Calculated properties

reaction Ni(CH2CHCH2)(Cp)* → Ni(CH2CCH2)(Cp)* + H* on Si-terminated NiSi2(111) precovered with 5.2 CH3 per nm², 1.15 nm² cell | rev-vdW-DF2 (remark: DFT didn't follow the whole path) | C-H bond length in the transition state (breaking bond): 1.49 angstrom | magnitude of the TS imaginary frequency with the slab atoms held fixed: 1069 cm-1 | net Bader charge of the adsorbate at the transition state: -0.84 e | ΔE_ZPE‡ for the forward reaction: -0.21 eV